First-principles data

We ran HSE on O_i point defect near the interface of a-Al2O3 on a-InGaZn4O7 (0.7 Å into the amorphous Al2O3 from interface 1, bonded to 1 Al + 3 Zn at charge +1, bonded to 1 Al + 1 Ga + 1 Zn at charge -2) (remark: one site in one model; a metastable level; not converged with the cell's size; this method missed its lab check) and found that its defect level (-1/-2) above E_V of a-InGaZn4O7 is 1.13 eV, its trap depth below the conduction band of amorphous InGaZn4O7, -1/-2 transition is 1.34 eV, its defect level (-1/-2) above E_V of a-Al2O3 is 1.03 eV and its trap depth below the conduction band of amorphous Al2O3, -1/-2 transition is 4.41 eV.
We ran r²SCAN on N on O's site near the interface of amorphous HfO2 on amorphous InGaZn4O7 (4.0 Å into the amorphous InGaZn4O7 from interface 2, at a site bonded to 1 Ga + 2 Zn) (remark: one site in one model; the glass itself may hold the carrier; not converged with the cell's size; the same calculation in HSE06 missed its lab check) and found that its defect level (+2/0) above E_V of a-InGaZn4O7 is 1.00 eV and its defect level (0/-1) above E_V of a-InGaZn4O7 is 1.28 eV.